Computed values

We ran r²SCAN on CaGa2Ge2 (P-3m1) and found that its average Bader volume per Ca atom is 14.5 Å^3, its average Bader volume per Ga atom is 18.6 Å^3 and its average Bader volume per Ge atom is 28.2 Å^3.